Computed values

* LaAg$_3$Ga [Cm, No. 8]: rev-vdW-DF2 DOS within ~0.2 eV of E$_F$ 0.445 states/eV per atom
* Ir$_4$Fe [R$\bar{3}$m, No. 166]: GGA-PBEsol DOS within ~0.2 eV of E$_F$ 1.005 states/eV per atom, spin polarisation near the Fermi level -4.52 %, Hill shear modulus 208.5 GPa, Hill-averaged Young's modulus 517.2 GPa, elastic stiffness c11 659.9 GPa, elastic stiffness c12 198.0 GPa
* TiVNb$_2$N$_2$ [Imm2, No. 44], cell parameters taken from TiVMo$_2$N$_2$: GGA-PBEsol DOS within ~0.2 eV of E$_F$ 0.752 states/eV per atom, ħω_p (directional average) 3.788 eV, bulk resistivity × MFP, directional mean 10.88 10⁻¹⁶ Ω m²
* CrCo$_3$ [Pm$\bar{3}$m, No. 221]: rVV10 DOS within ~0.2 eV of E$_F$ 1.575 states/eV per atom, average band velocity magnitude at E$_F$ 1.940 10⁵ m/s
* Y4CuZn [P4/mmm]: LDA DOS within ~0.2 eV of E$_F$ 1.304 states/eV per atom
* CrNi$_5$ [Cmmm, No. 65]: OFR2 DOS within ~0.2 eV of E$_F$ 1.448 states/eV per atom, spin polarisation near the Fermi level 3.14 %, maximum spin magnetic moment on a single atom 2.132 μ_B
* ScNb$_2$Mn$_3$ [P4/mmm, No. 123], P = 8 GPa: r²SCAN (remark: doubtful: the cells may be in different spin or electronic states, so their differences needn't come from the stated change) DOS within ~0.2 eV of E$_F$ 0.752 states/eV per atom, spin polarisation near the Fermi level -68.42 %, maximum spin magnetic moment on a single atom 0.906 μ_B
* La$_2$Ni$_3$Ge [P$\bar{6}$m2, No. 187]: HISS DOS within ~0.2 eV of E$_F$ 0.408 states/eV per atom